Computed values

Ru2Al3 (No. 139), beryllium replacing aluminum, most stable of the symmetry-inequivalent sites by RPBE on r2SCAN geometries (remark: not checked against measurements) -> solution energy (against bulk Be and bulk Al) 0.81 eV
amorphous-phase MgAl2O4, one N2 molecule, at one cell's bottleneck, in a ring of 3 Al, 2 Mg and 5 O atoms, centred 1.63 Å from the nearest atom of the undisturbed glass, closest contact N to O 2.28 Å by r2SCAN on r2SCAN+rVV10 geometries (remark: not checked against measurements; a learned potential made the glass; bonds of the glass change; a lower path may be missing; the gas is partly an ion, which semilocal DFT favours) -> barrier to diffusion (highest point of the easiest path through the glass, relative to the lowest site) 2.90 eV
the aqueous oxidation of the Ge-Ge bond of Ge(OGeH3)2(GeH3)-GeH3 (a cluster model of germanium under its native oxide) by H2O2, 3 further explicit waters, etchant at 1 mol/L, multistep oxidation by LC-ωPBE-D3(BJ)/SMD//B3LYP-D4 (remark: this method missed its lab check; in ωB97M-V/SMD it lies below a neighboring minimum, so is no barrier from that side) -> Gibbs energy of the first transition state relative to the separated reactants (Ge-O forms and 2 H transfers, 25 °C) 85.1 kJ/mol
regular Si-Si bond near the SiO2/relaxed Si0.75Ge0.25(001) interface, 1.3 Å into the Si0.75Ge0.25 from interface 2, at a site bonded to 2 O + 2 Si, Fermi level at the VBM of Si0.75Ge0.25 by r2SCAN (remark: one site in one model; not checked against measurements) -> formation energy from the neutral site as built (charge 0) 0.00 eV
amorphous Ga-Zn oxide (Ga:Zn = 1:2), O atom (bonded to 2 Ga and 1 Zn; 2.87 Å from the defect) at interstitial H (charge -1; as a hydroxyl; nearest metals Zn at 2.5 Å, Ga at 2.5 Å, Zn at 2.6 Å, Zn at 2.7 Å and Zn at 3.0 Å) by r2SCAN (remark: not checked against measurements; a learned potential made the glass; metals trap two of the electrons, and in HSE06 such forms are almost never as stable as charge +1; includes a lasting rearrangement of the glass; without the cell's charged background, about 0.2 eV higher per unit of positive charge; with the core hole its sign may differ) -> initial-state O 1s binding-energy shift (relative to its element's mean in the defect-free film) 0.10 eV, initial-state O 1s binding-energy shift (relative to the same atom without the defect) -0.26 eV
clean Al(111), ordered monolayer of the carboxylic acid C5H10O2 (R-COOH → RCOO* + ½ H2, R = butyl), surface density 3.63 molecules per nm², 1 in each cell by r2SCAN+rVV10 on rev-vdW-DF2 geometries (remark: not checked against measurements) -> work function of the uncoated surface 4.17 eV
yttrium-doped HfO2, antipolar orthorhombic phase (Pbca), 6.25% of cation sites doped, 1.56% of oxygen sites vacant as compensation, film constrained in plane to the (111) net of the polar phase, biaxially strained by -3%, own lowest-energy orientation, alloy modeled by one Hf30Y2O63 SQS by r2SCAN (remark: not checked against measurements) -> shortest edge of the pseudocubic cell 4.990 Å, middle edge of the pseudocubic cell 5.036 Å, longest edge of the pseudocubic cell 5.177 Å
an extra Y atom in amorphous TiSi, relaxed from the largest voids, mean over sites by PBEsol on r2SCAN geometries (remark: the same calculation in r2SCAN missed its lab check; a learned potential made the glass; single hops understate the barrier to diffusion) -> barrier of the easiest single hop 2.45 eV, solution energy at the easiest hop's saddle (against bulk Y) 2.54 eV